{"compound": "cobalt ruthenium iridium oxide CoRuIr₂O₈", "space_group": "Cmmm", "method": "r2SCAN+U", "iridium electric field gradient (Vzz) [×10²¹ V/m²]": -19.4, "ηQ(Ir)": 0.69, "abs(CQ) for Ir [MHz]": 383, "highest ν_NQR(Ir) [MHz]": 206}
{"compound": "triclinic disilver dimolybdate", "system": "oxygen self-interstitial (Oᵢ)", "method": "r2SCAN with HSE06 band edges", "number of unpaired electrons per defect of charge +2": 2}
{"compound": "strontium copper oxide SrCu₂O₂", "space_group": "I4₁/amd", "system": "on the r2SCAN structure", "method": "G0W0 from r2SCAN", "computed smallest direct gap [eV]": 3.25, "observed": "band gap = 3.3 eV (298 K)"}
{"compound": "yttrium cobalt antimonide YCo₄Sb₂", "space_group": "P4₂/mnm", "method": "r2SCAN + SOC", "Y orbital moment for magnetization along the c axis [Bohr magnetons]": -0.012, "μ_orb of Y (spins ∥ a) [Bohr magnetons]": -0.007}